Simulation summary

Crystal & Space group & Case & Theory & Remark & Result \\
\hline
KScSeTe & R3m, rhombohedral & - & DFT (r2SCAN) & - & electron effective mass m* 0.69 m₀ \\
AgCuAl2Se4 & I-42m & - & PET-OMat-S+D3(BJ) (machine-learned potential) & without LO-TO splitting & top zone-centre optical mode 386 cm⁻¹ \\
titanium hafnium tantalum germanide TiHfTaGe$_{6}$ & P2, monoclinic & - & DFT-PBEsol & - & V/N 16.1 Å³ per atom \\
RbK2LaBr6 & R3 & +0.5% biaxial strain in the (0001) plane & DFT (r2SCAN) & - & lowest Γ-point phonon frequency excluding acoustic modes (imaginary reported as negative) 36.41 cm⁻¹; average high-frequency dielectric constant 2.545; orientationally averaged refractive index in the long-wavelength limit 1.595; double refraction (n$_{e}$ − n$_{o}$) -0.003 \\
Ta-Os compound Ta$_{2}$Os & P$\bar{3}$m1, trigonal & - & DFT-PBEsol & - & V/N 16.2 Å³ per atom \\
Au$_{2}$SiSb & R3m, rhombohedral & - & rev-vdW-DF2 & - & DOS within ~0.2 eV of E$_{F}$ 0.459 states/eV per atom; mean Fermi speed 8.367 10⁵ m/s \\
Se$_{4}$O$_{9}$ & R$\bar{3}$, rhombohedral & -3% biaxial strain in (0001), no Poisson relaxation & r²SCAN+D3(BJ)-ATM & - & E$_{strain}$ 8.977 meV per atom; mean in-plane normal stress in the tension-positive convention -4.737 GPa \\
Ti4Pt4Ge3Si & Amm2 & - & DFT-PBEsol & - & shear sound speed (polycrystalline) 2.599 km/s; elastic-constant Debye temperature T$_{D}$ 336.6 K \\
Ga$_{6}$P$_{3}$As$_{2}$Sb & P3m1, trigonal & - & DFT-PBEsol & - & compression modulus 71 GPa \\
scandium germanide ScGe$_{2}$ & Cmcm, orthorhombic & - & DFT (LDA) & - & V/N 17.2 Å³ per atom \\
magnesium aluminum oxide Mg$_{3}$Al$_{2}$O$_{6}$ & R3m, rhombohedral & - & DFT-PBEsol & - & compression modulus 159 GPa \\
Zn$_{2}$SnGeP$_{4}$ & I$\bar{4}$, tetragonal & shear strain of +1.2% between the [100] and [001] directions & hybrid DFT (HSE06) & - & computed minimum direct energy gap 1.969 eV \\
La$_{2}$BCl & R$\bar{3}$m, rhombohedral & - & hybrid DFT (HSE06) & - & compression modulus 45 GPa \\
Ba-Hf-Bi compound BaHfBi$_{2}$ & R$\bar{3}$m, rhombohedral & (0001) biaxial strain, ε = +1% & DFT (r2SCAN) & - & computed energy gap 0.00 eV \\
Fe2BiSbO8 & Immm & +2.4% uniaxial strain along [100] & DFT (r2SCAN) & - & computed energy gap 0.41 eV \\
strontium calcium sulfide Sr$_{3}$CaS$_{4}$ & Pm$\bar{3}$m, cubic & - & DFT (r2SCAN) & - & ε(0) 11.9 \\
europium copper cobalt phosphide EuCuCoP$_{2}$ & I$\bar{4}$m2, tetragonal & - & MACE-MPA-0 (machine-learned potential) & - & compression modulus 87 GPa \\
Al$_{5}$As$_{2}$Bi$_{3}$ & R3m, rhombohedral & constrained to the Al$_{5}$As$_{2}$Sb$_{3}$ lattice & GW (G0W0 from HSE06) & - & computed minimum direct energy gap 0.885 eV \\
F & I4/m & at 2 GPa & DFT (LDA) & - & computed minimum direct energy gap 2.698 eV \\
Cu$_{2}$HgSiSeS$_{2}$Te & Cm, monoclinic & under uniaxial strain of -1% in the [100] direction & DFT-PBEsol & - & lowest Γ-point phonon frequency excluding acoustic modes (imaginary reported as negative) 25.25 cm⁻¹ \\
W-Mo compound WMo & C2/m, monoclinic & - & TASK & - & computed energy gap 0.00 eV \\
ScRhH6 & R-3m & - & DFT-PBEsol & - & lowest Γ-point phonon frequency excluding acoustic modes (imaginary reported as negative) 42.97 cm⁻¹ \\
magnesium nickel oxide MgNiO$_{2}$ & I4$_{1}$/amd, tetragonal & (001) biaxial strain, ε = -1% & DFT (LDA) & not the ground state & computed energy gap 0.00 eV \\
Ca3AlO & Pm-3m & -1% uniaxial strain along [110] & DFT-PBEsol & doubtful: the k-mesh, or the interpolation on it, may be too coarse & E$_{strain}$ 0.683 meV per atom; σ$_{uniaxial}$ (tensile > 0) -0.955 GPa \\
gallium aluminum phosphide GaAl$_{2}$P$_{3}$ & Immm, orthorhombic & constrained to the GaAl$_{2}$As$_{3}$ lattice & DFT (LDA) & - & DOS within ~0.2 eV of E$_{F}$ 0.511 states/eV per atom \\
Hf$_{4}$Al$_{2}$CF & P$\bar{3}$m1, trigonal & - & DFT (r2SCAN) & doubtful: two programs disagree under PBEsol & average F-site bond length (6 nearest neighbors) 2.507 angstrom \\
NbSi$_{5}$C$_{6}$ & P3m1, trigonal & - & PET-OMAD-S (machine-learned potential) & - & V/N 11.0 Å³ per atom \\
AgAuHgSiSeTe$_{3}$ & P1, triclinic & - & DFT-PBEsol & - & lowest Γ-point phonon frequency excluding acoustic modes (imaginary reported as negative) 13.83 cm⁻¹ \\
cesium gold mercury telluride CsAuHgTe$_{2}$ & Cmme, orthorhombic & - & vdW-DF-cx & - & reciprocal of the direction-averaged inverse hole effective mass 0.433 m₀ \\
Cu-Au-Ag-In compound CuAuAgIn & P4$_{2}$/mmc, tetragonal & constrained to the PdAuAgIn lattice & DFT-PBEsol & - & electron-phonon resistivity at 300 K 7.9 micro-ohm cm \\
W$_{2}$SSe$_{3}$ & P$\bar{1}$, triclinic & - & r²SCAN+rVV10 & - & formation energy -0.60 eV/atom \\
mercury tin lead arsenide Hg$_{2}$SnPbAs$_{4}$ & I$\bar{4}$2m, tetragonal & - & SevenNet-0 (machine-learned potential) & - & V/N 31.2 Å³ per atom \\